DFT results

In1 K1 Te2 (I4/mcm, #140); r²SCAN+rVV10; average surface energy of the equilibrium crystal shape 0.36 J m-2; proportion of the equilibrium particle surface occupied by the dominant facet type 40 %; Wulff shape flatness 1; crystal elongation from the Wulff construction 1.74; sphericity (Wulff construction) 0.92; formation energy ΔE_f for a 5 nm crystallite -0.784 eV per atom